Simulation summary

1. orthorhombic W3GeSi5 (Fmm2, #42): DFT (PBE) (remark: doubtful) average DOS within approximately ±0.2 eV of the Fermi level 0.106 states/eV per atom
2. rhombohedral ZnZrO3(11-20) (R3c, #161), 7.9 Å film: DFT-LDA (remark: doubtful: it includes the strain energy of another functional's geometry) surface formation energy 1.60 J/m2
3. rhombohedral NaLi6Sc (R-3m, #166): DFT (PBEsol) formation energy from the elements 0.15 eV atom⁻¹
4. rhombohedral AlCu(11-20) (R-3m, #166), 5.6 Å film: vdW-DF surface formation energy 1.10 J/m2